Computed values

With DFT-HSE06, we obtain for Ge3C in R-3m, No. 166 a calculated band gap of 0.00 eV.
Calculations on PbCdSn2Se4 in C2/m with DFT-r2SCAN yield a hole mass (harmonic mean over directions) of 0.185 m_e, a shear modulus (Hill average) of 23.13 GPa, a Young's modulus (Hill average) of 59.72 GPa, a Poisson's ratio (Hill average) of 0.291, a longitudinal speed of sound in a polycrystal of 3.417 km/s and a transverse speed of sound in a polycrystal of 1.856 km/s.
Calculations on YAsSe(010) in Pnma, No. 62 (5.8 Å film) with PET-OMAD-S+D3(BJ) (machine-learned potential) yield a surface energy of 1.77 J/m2.
With DFT (LDA), we obtain for intermetallic Ti3NiAg2Al15 in Cm, No. 8 (remark: doubtful: it includes the strain energy of another functional's geometry) a formation energy of -0.13 eV/atom.
With HISS, we obtain for the (100) surface of Ru2CoNiAl4 in I4/mmm (6.2 Å film) a density of states within about 0.2 eV of the Fermi level of 0.278 states/eV per atom.
With DFT-HSE06, we obtain for a neutral vacant S site (Va_S) (site 2 of 3) in aluminum sulfide Al2S3 in C2/m, No. 12 (60-atom cell, Al-rich) (remark: doubtful: it includes the strain energy of another functional's geometry) a formation energy of 1.90 eV.
Calculations on the (11-20) face of barium platinum gallium arsenide Ba2Pt6GaAs in R-3m, No. 166 (6.7 Å film) with DFT-r2SCAN yield a mean distance to the nearest neighbour of 2.612 Å, a distance between the film's outermost nuclei of 5.623 Å and a shortest distance between two atoms of 2.458 Å.
With PET-OMat-S (machine-learned potential), we obtain for the zirconium aluminum arsenide Zr6AlAs2 in P-62m, No. 189 (remark: without LO-TO splitting) a highest zone-center phonon frequency of 414 cm-1.
Calculations on a 2D sheet of TiS2I2 in C2/m, No. 12 (1 layer) with HSE12s yield an electron affinity of 4.66 eV.
With HSEsol, we obtain for intermetallic CaLaNiCu(010) in Amm2, No. 38 (5.9 Å film) a density of states within about 0.2 eV of the Fermi level of 0.608 states/eV per atom.
Calculations on Cd2OSe(100) in Cmc2_1, No. 36 (7.5 Å film) with MACE-MPA-0 (machine-learned potential) yield a surface energy of 0.27 J/m2.
With vdW-DF-C09, we obtain for intermetallic V3Cu(010) in Cmmm, No. 65 (9.7 Å film) a calculated band gap of 0.00 eV.
With DFT-PBEsol, we obtain for the manganese nickel selenide MnNiSe3 in R-3, No. 148 (remark: not the ground state) a calculated band gap of 0.00 eV.
With MACE-MPA-0 (machine-learned potential), we obtain for Y4SiGeS2 in I-4m2, No. 119 a bulk modulus of 75 GPa.
With DFT-HSE06, we obtain for a neutral O interstitial in Hf4CuSi in P4/mcc (24-atom cell) a density of states within about 0.4 eV of the Fermi level of 0.644 states/eV per atom.
With SG4, we obtain for B on the N site (B_N) in Zr5Ge3N in P6_3/mcm, No. 193 (1 in 4) a density of states within about 0.4 eV of the Fermi level of 0.499 states/eV per atom.